DFT results

Calculations on Zn2InAlO5 [P63/mmc] (+1% biaxial strain in the (0001) plane) with r²SCAN+rVV10 yield a strain energy Es of 2.004 meV atom⁻¹ and an average in-plane stress (tensile positive) of 2.839 GPa.
With DFT-PBE, we obtain for C2 Cs2 Pt1 [No. 164] (uniaxial strain ∥ [0001]: +3%) a strain energy Es of 18.83 meV atom⁻¹ and a uniaxial stress (tension positive) of 6.357 GPa.
Calculations on tetragonal lead titanate [No. 99] (-2% (110) biaxial strain) with PET-OMat-S (machine-learned potential) (remark: doubtful: it relaxed to a cell whose proportions differ from the given one's by over 8%) yield a strain energy Es of 5.752 meV atom⁻¹ and an average in-plane stress (tensile positive) of -3.440 GPa.
Calculations on O6 Pb1 Sr1 Ti2 [No. 123] (uniaxial strain ∥ [001]: -3%) with PET-MAD-S 1.6 (machine-learned potential) yield a strain energy Es of 10.00 meV atom⁻¹ and a uniaxial stress (tension positive) of -9.236 GPa.
With PET-OMat-S (machine-learned potential), we obtain for Co3PdSi4 [R3] (+2% biaxial strain in the (10-10) plane) a strain energy Es of 8.946 meV atom⁻¹ and an average in-plane stress (tensile positive) of 6.022 GPa.
With MACE-MPA-0 (machine-learned potential), we obtain for Hf3 N2 [No. 160] (+0.75% (0001) biaxial strain) a strain energy Es of 2.059 meV atom⁻¹ and an average in-plane stress (tensile positive) of 3.127 GPa.
With DFT-PBE, we obtain for Hf2RuNi [P4/mmm] (+1% biaxial strain in the (001) plane) (remark: doubtful) a strain energy Es of 3.287 meV atom⁻¹.
Calculations on ordered Al0.8Ga0.2P0.8Sb0.2 [No. 8] (ε_biax = -4.5% in the (001) plane, all other strains zero) with GFN1-xTB (tight binding) yield a strain energy Es of 51.07 meV atom⁻¹ and an average in-plane stress (tensile positive) of -9.107 GPa.